Computed values

| Formula | Space group | Theory | Remark | Electron effective mass m* [mₑ] |
|---|---|---|---|---|
| K2HfH6 | P-62m | DFT-r2SCAN | - | 1.52 |
| Cd3PbSTe3 | P3m1 | r2SCAN+SOC | - | 0.37 |
| MgZn4O5 | C2/m | DFT-PBEsol | - | 0.22 |
| MgCdGe2P4 | I-4 | r2SCAN+SOC | doubtful | 0.39 |
| RbLaO2 | R3m | DFT-r2SCAN | - | 0.52 |
| Cd6Be2Se5Te3 | P3m1 | DFT-HSE06 | - | 0.13 |
| KICl2 | P63/mmc | r2SCAN+D3(BJ)-ATM | - | 0.85 |
| YGa2AlN4 | I-4 | DFT-HSE06 | - | 0.26 |
| BaScTe2F | P4/mmm | mTASK | - | 0.35 |
| YHBr2 | P63/mmc | r2SCAN+D3(BJ) | - | 1.06 |
| BeMg3S2Se2 | R3m | SG4 | - | 0.22 |
| Ba2SrCdS4 | Cmmm | WC | - | 0.21 |
| Si3GeN4 | Pm | r2SCAN+D3(BJ) | - | 0.44 |
| LaY2Tl3Se6 | C2/m | DFT-r2SCAN | doubtful | 0.80 |
| Al7N3Sb4 | R3 | rSCAN | - | 0.44 |
| SnGe2O6 | P-31m | DFT-PBEsol | - | 0.19 |